DFT results

Within vdW-DF-cx, Ga₂AlAsTe₂S in Cm (remark: doubtful: it includes the strain energy of another functional's geometry) is found to have an E_mix (ref. Ga₂AlAsTe₃ and Ga₂AlAsS₃, both Cm) of -10.80 meV per atom.